Simulation summary

ωB97M-V/SMD//B3LYP-D4 with no outer waters predicts that the [Bi(NO$_{3}$)$_{2}$(H$_{2}$O)$_{4}$]⁺ cation in water (distorted dodecahedral, singlet, ligand bound by 4 O; ligand, in any protonation state: nitrate) has an intrinsic atomic orbital partial charge on bismuth of 1.84 e, a mean IAO partial charge per coordinated NO$_{3}$ of -0.73 e, an average net charge per water ligand from IAO population analysis of 0.16 e and an IAO partial charge of the most positively charged hydrogen atom of 0.439 e.